Formula & Symmetry & Method & Energy of mixing from KNaO and KAgO in the P4/nmm structure [meV/atom] \\
\hline
K2NaAgO2 & P-4m2, #115 & rVV10 & 1.227 \\